Calculated properties

Calculations on C on Si's site with added H near the interface of SiO2 on Si0.75Ge0.25(001) strained to Si (z = 3.5 Å into Si0.75Ge0.25, with z = 0 at interface 1) with HSE06 (remark: one site in one model; this method missed its lab check) yield an isotropic Ge-73 hyperfine coupling constant of the atom with the largest spin density, charge state 0 of -94.7 MHz.